Calculated properties

We ran LAK ΔSCF on r²SCAN geometries on an In atom (with a share of the trapped electrons; neighbours O at 2.16, 2.26, 2.29 and 2.44 Å; nearest metal Ga at 2.71 Å; 1.89 Å from the defect) at an O vacancy (charge 0; the missing O was bonded to 1 In and 2 Ga; nearest metals Ga at 1.5 Å, In at 1.9 Å, Ga at 2.4 Å, Ga at 2.7 Å and Ga at 3.5 Å) in a-InGaO (In:Ga = 3:1) (remark: not checked against measurements; a learned potential made the glass) and found that its In 3d core-level binding energy shift relative to the In average in the defect-free film is -0.25 eV. We ran r²SCAN ΔSCF on an In atom (with a share of the trapped electrons; neighbours O at 2.13, 2.14, 2.34 and 2.39 Å; nearest metal Ga at 2.68 Å; 1.66 Å from the defect) at an O vacancy (charge 0; the missing O was bonded to 1 In and 2 Ga; nearest metals Ga at 1.6 Å, In at 1.7 Å, Ga at 2.4 Å, Zn at 2.6 Å and In at 3.4 Å) in non-crystalline In–Ga–Zn oxide with [In]:[Ga]:[Zn] = 3:1:1 (remark: not checked against measurements; a learned potential made the glass) and found that its In 3d core-level binding energy shift relative to the In average in the defect-free film is -0.28 eV. We ran HSE06 ΔSCF on r²SCAN geometries on a Na-for-In substitution in bixbyite In2O3 (charge -2, on the In site with 6 O at 2.18 Å, atom: In with 6 O at 2.12 to 2.28 Å, 3.3 Å from the defect) (remark: such values missed their lab check, which had only other elements) and found that its In 3d XPS chemical shift vs. the equivalent site in the defect-free crystal is -0.87 eV and its In 3d core-level binding energy shift relative to the average over In sites in the perfect crystal is -0.86 eV. When an In atom (with a share of the trapped electrons; neighbours O at 2.08, 2.21 and 2.25 Å; nearest metal Zn at 2.66 Å; 2.96 Å from the defect) at interstitial H (charge -1; as a hydroxyl; nearest metals Ga at 2.5 Å, In at 2.6 Å, In at 2.9 Å, Ga at 2.9 Å and In at 3.0 Å) in low-density amorphous InGaZnO4 (5.24 g/cm³) is calculated with HSE06 ΔSCF on r²SCAN geometries (remark: not checked against measurements; a learned potential made the glass; metals trap two of the electrons, and in HSE06 such forms are almost never as stable as charge +1; includes a lasting rearrangement of the glass; without the cell's charged background, about 0.2 eV higher per unit of positive charge), the In 3d core-level binding energy shift relative to the In average in the defect-free film is -0.27 eV. When an In atom (neighbours O at 2.05, 2.15, 2.21 and 2.50 Å; H at 1.78 Å; nearest metal Zn at 3.31 Å; 1.78 Å from the defect) at an O vacancy holding one H (charge +1; as H on metal; the missing O was bonded to 2 In and 1 Ga; nearest metals In at 2.0 Å, In at 2.4 Å, Ga at 2.4 Å, Ga at 3.2 Å and Zn at 3.5 Å) in non-crystalline In–Ga–Zn oxide with [In]:[Ga]:[Zn] = 3:1:2 is calculated with HSE06 ΔSCF on r²SCAN geometries (remark: not checked against measurements; a learned potential made the glass; without the cell's charged background, about 0.2 eV higher per unit of positive charge), the In 3d core-level binding energy shift relative to the In average in the defect-free film is 0.16 eV. When an In atom (neighbours O at 2.10, 2.11, 2.13 and 2.31 Å; H at 1.82 and 2.29 Å; nearest metal In at 3.17 Å; 1.82 Å from the defect) at an O vacancy holding two H (charge 0; as two H on metals; the missing O was bonded to 3 In and 1 Zn; nearest metals In at 2.1 Å, In at 2.1 Å, In at 2.1 Å, In at 3.3 Å and In at 3.8 Å) in non-crystalline In–Ga–Zn oxide with [In]:[Ga]:[Zn] = 4:1:1 is calculated with HSE06 ΔSCF on r²SCAN geometries (remark: not checked against measurements; a learned potential made the glass; includes a lasting rearrangement of the glass), the In 3d core-level binding energy shift relative to the In average in the defect-free film is -0.07 eV. We ran LAK ΔSCF on r²SCAN geometries on an In atom (neighbours O at 2.05, 2.08, 2.16, 2.22 and 2.25 Å; nearest metal Zn at 3.02 Å; 2.57 Å from the defect) at interstitial H (charge +1; as a hydroxyl; nearest metals In at 2.6 Å, Ga at 2.6 Å, In at 2.6 Å, Ga at 2.6 Å and In at 2.9 Å) in amorphous In-Ga-Zn oxide (In:Ga:Zn = 2:1:1) (remark: not checked against measurements; a learned potential made the glass; includes a lasting rearrangement of the glass; without the cell's charged background, about 0.2 eV higher per unit of positive charge) and found that its In 3d core-level binding energy shift relative to the In average in the defect-free film is -0.02 eV. When an In atom (with a share of the trapped electrons; neighbours O at 2.21, 2.24, 2.27, 2.37, 2.39 and 2.41 Å; nearest metal In at 2.86 Å; 3.55 Å from the defect) at an O vacancy holding one H (charge -1; as H on metal; the missing O was bonded to 2 In and 1 Zn; nearest metals In at 2.0 Å, Zn at 2.3 Å, In at 2.5 Å, Ga at 2.8 Å and Ga at 3.4 Å) in non-crystalline In–Ga–Zn oxide with [In]:[Ga]:[Zn] = 3:2:1 is calculated with HSE06 ΔSCF on r²SCAN geometries (remark: not checked against measurements; a learned potential made the glass; it may ionize in a larger cell; metals trap two of the electrons, and in HSE06 such forms are almost never as stable as charge +1; without the cell's charged background, about 0.2 eV higher per unit of positive charge), the In 3d core-level binding energy shift relative to the In average in the defect-free film is -0.14 eV. We ran LAK ΔSCF on r²SCAN geometries on an In atom (neighbours O at 2.13, 2.14, 2.16, 2.22 and 2.25 Å; H at 1.87 Å; nearest metal Ga at 3.07 Å; 1.87 Å from the defect) at interstitial H (charge -1; as H on metal; nearest metals In at 1.9 Å, In at 2.0 Å, In at 2.8 Å, In at 3.1 Å and In at 3.4 Å) in non-crystalline In–Ga–Zn oxide with [In]:[Ga]:[Zn] = 2:2:1 (remark: not checked against measurements; a learned potential made the glass; usually not the lowest form at this charge; without the cell's charged background, about 0.2 eV higher per unit of positive charge) and found that its In 3d core-level binding energy shift relative to the In average in the defect-free film is -0.58 eV. We ran r²SCAN ΔSCF on an In atom (with a share of the trapped electrons; neighbours O at 2.06, 2.17, 2.30 and 2.39 Å; nearest metal In at 2.92 Å; 1.68 Å from the defect) at an O vacancy (charge 0; the missing O was bonded to 3 In and 1 Zn; nearest metals In at 1.7 Å, In at 1.8 Å, In at 2.7 Å, Zn at 2.7 Å and In at 3.6 Å) in amorphous In-Ga-Zn oxide (In:Ga:Zn = 5:1:3) (remark: not checked against measurements; a learned potential made the glass) and found that its In 3d core-level binding energy shift relative to the In average in the defect-free film is 0.03 eV. We ran LAK ΔSCF on r²SCAN geometries on an In atom (with a share of the trapped electrons; neighbours O at 2.10, 2.20, 2.23 and 2.45 Å; nearest metal In at 2.93 Å; 1.74 Å from the defect) at an O vacancy holding one H (charge -1; as H on metal; the missing O was bonded to 3 In; nearest metals In at 1.7 Å, In at 1.9 Å, In at 2.4 Å, Ga at 3.4 Å and In at 3.4 Å) in a-InGaO (In:Ga = 1:1) (remark: not checked against measurements; a learned potential made the glass; metals trap two of the electrons, and in HSE06 such forms are almost never as stable as charge +1; without the cell's charged background, about 0.2 eV higher per unit of positive charge) and found that its In 3d core-level binding energy shift relative to the In average in the defect-free film is -0.24 eV. We ran r²SCAN ΔSCF on an In atom (with a share of the trapped electrons; neighbours O at 2.13, 2.23, 2.25 and 2.27 Å; nearest metal Zn at 2.78 Å; 1.54 Å from the defect) at an O vacancy holding one H (charge -1; as H on metal; the missing O was bonded to 2 In and 2 Ga; nearest metals In at 1.5 Å, Zn at 1.7 Å, In at 2.3 Å, Ga at 2.8 Å and Ga at 3.7 Å) in non-crystalline In–Ga–Zn oxide with [In]:[Ga]:[Zn] = 4:2:3 (remark: not checked against measurements; a learned potential made the glass; metals trap two of the electrons, and in HSE06 such forms are almost never as stable as charge +1; without the cell's charged background, about 0.2 eV higher per unit of positive charge) and found that its In 3d core-level binding energy shift relative to the In average in the defect-free film is 0.06 eV. We ran r²SCAN ΔSCF on an In atom (neighbours O at 2.09, 2.10, 2.12, 2.19, 2.30 and 2.30 Å; nearest metal Zn at 3.03 Å; 2.33 Å from the defect) at interstitial H (charge +1; as a hydroxyl; nearest metals In at 2.3 Å, Zn at 2.5 Å, In at 2.6 Å, Zn at 3.0 Å and In at 3.1 Å) in non-crystalline In–Ga–Zn oxide with [In]:[Ga]:[Zn] = 2:1:3 (remark: not checked against measurements; a learned potential made the glass; without the cell's charged background, about 0.2 eV higher per unit of positive charge) and found that its In 3d core-level binding energy shift relative to the In average in the defect-free film is -0.49 eV.